Simulation summary

Formula & Case & Functional & Result \\
\hline
pre-reactive complex for gas-phase ligand exchange between MoF5 and AlH(CH3)2 to form MoHF4 and Al(CH3)2F & spin-1/2 state & ωB97X-D3(BJ) & scissile Mo–F bond distance 2.21 Å; MBO(Mo–F) for the bond broken during the reaction 0.28; scissile Al–H bond distance 1.57 Å; MBO(Al–H) for the bond broken during the reaction 0.96; Mo–H distance (bond formed in the reaction) 4.30 Å; Mayer bond order (MBO) of the Mo–H bond created during the reaction 0.00 \\
the transition state of the gas-phase protolysis MoCl3F3 + HCl → MoCl4F2 + HF & singlet path & ωB97X-D3(BJ) & Mo-F distance (breaking bond) 2.10 Å; MBO of the breaking Mo–F bond 0.50; H-Cl distance (breaking bond) 1.45 Å; MBO of the breaking H–Cl bond 0.60; Mo-Cl distance (forming bond) 2.78 Å; Mayer bond order (MBO) of the Mo–Cl bond being formed 0.57 \\